DFT results

r2SCAN meta-GGA predicts that FePd₈ [Immm, No. 71] has a magnetization M of 0.68 μB/atom. r²SCAN+rVV10 predicts that Al₄Ge₃O₂₄Sb₄Si [Cmm2, No. 35] has a magnetization M of 0.00 μB/atom.